Computed values

Compound, Case, Method, Remark, "300 °C reverse rate constant per site at unit coverages, log10(k/s⁻¹)"
bimolecular surface reaction of Zn(C₂H₅)₂ and MoOF₄ adsorbates to Zn(C₂H₅)₂F and MoOF₃ adsorbates on the (110) face of molybdenum, -, harmonic transition-state theory on optB88-vdW//rev-vdW-DF2, "the same calculation in rev-vdW-DF2 missed its lab check on barriers; a bond is so stretched that an adsorbate may be little more than its pieces; the barrier may be too low, as DFT didn't follow the whole path", 6.5
the reaction hfac* + NH3* → Hhfac* + NH2* on Ru(0001), "Hhfac: hexafluoroacetylacetone (enol), hfac: hexafluoroacetylacetonate", harmonic transition-state theory on r2SCAN+rVV10//rev-vdW-DF2, the same calculation in rev-vdW-DF2 missed its lab check on barriers, 8.4